compound & case & functional & IP [eV] \\
\hline
Ge2MoCrTe6 & sheet, +1% biaxial strain in its plane & DFT (PBE) & 5.09 \\
MnI₂ (manganese iodide) & ultrathin sheet, uniaxial strain of +2% parallel to the shortest primitive vector, no Poisson relaxation & DFT (PBE) & 5.40 \\